The band of the Si-O stretch of OH bonded to Si (mixed with the bend of OH bonded to Si; motion of the slab's own bonds; 5 modes per cell) at the reacting site before the step O-H* + InMe3 → O-InMe2* + CH4 on alpha-cristobalite SiO2 (101) surface carrying 4.9 × 10¹⁴ single silanols/cm² (in-plane cell area of 1.6 nm²) was studied in PBEsol (remark: not checked against measurements), where its IIR per cell (E ⊥ surface) equals 300 km/mol.